DFT results

compound, system, theory, remark, result
polar orthorhombic HfO2 (space group 29) with cation-site Sc at 12.5% and compensating O vacancies on 3.12% of the O sublattice, "stress-free boundary conditions, one quasirandom Hf28Sc4O62 simulation cell, whole-cell polarization switching that swaps polar and spacer layers", HSE06 on r2SCAN+rVV10 geometries, not checked against measurements, switching barrier Eb 58.6 meV per formula unit
polar orthorhombic (Pca21) ZrO2 with La on 12.5% of the cation sites and F on 6.25% of the anion sites, "stress-free, one quasi-random Zr28La4O60F4 cell, lowest unconstrained path found for polarization reversal in 32 formula units", DFT-LDA, not checked against measurements, switching barrier Eb 37.3 meV per formula unit
wurtzite Al0.67Sc0.33N with Hf on 6.25% of the cation sites and compensating vacancies on 2.08% of the cation sites, "stress-free, one quasi-random Al28Sc16Hf3N48 cell, uniform polarization reversal through the layered hexagonal structure", r2SCAN+rVV10, not checked against measurements, "switching barrier Eb 56.3 meV per formula unit; energy offset of the reversed-polarization state from the starting state, without dopant migration 7.0 meV per formula unit; Ps = ΔP/2 along the c axis 93.2 μC/cm²"
polar orthorhombic Hf0.5Zr0.5O2 (space group 29) with cation-site Ca at 3.12% and compensating O vacancies on 1.56% of the O sublattice, "uniform cation-plane-crossing switching path through Pbcm (oxygen crosses), (001) film, ε_biax = +1%, one quasirandom Zr16Hf15CaO63 cell", HSE06 on r2SCAN+rVV10 geometries, not checked against measurements, switching barrier Eb 184.8 meV per formula unit